{"formula": "rhombohedral aluminum carbide", "case": "[11̄00], [0001] shear strain component = +3.38%", "xc": "DFT-PBEsol", "E_strain [meV atom⁻¹]": 4.328, "shearing stress (τ) [GPa]": 3.588}
{"formula": "RbCuAg₂TeSe", "sg": "Cm", "xc": "DFT-PBEsol", "bulk modulus B_0 [GPa]": 15}
{"formula": "Mg₂Ta₂O₇", "sg": "C2/m", "xc": "SCAN+rVV10", "average volume per atom [Å³ per atom]": 13.3}
{"formula": "Nb₂Ni", "sg": "P6₃/mmc", "xc": "RPA@r2SCAN", "formation enthalpy [eV per atom]": 0.00}